DFT results

## (11-20) YbCsS2 surface (space group R-3m), 4.0 Å slab
HSE06 hybrid DFT results
remark: 4f levels left out
valence band maximum below the vacuum level: 5.64 eV

## (11-20) Ge2STe surface (space group R3m), 8.0 Å slab
revTPSS results
valence band maximum below the vacuum level: 4.80 eV